hexagonal indium niobium telluride (InNbTe<sub>2</sub>) (space group P-6m2) | HSE06 | calculated bandgap 0.00 eV
rhombohedral palladium indium sulfide (Pd<sub>3</sub>In<sub>2</sub>S<sub>2</sub>) (space group R-3m) | r2SCAN | occupation n_3p per S atom 4.5 | occupied S 3p band center relative to the Fermi level -4.07 eV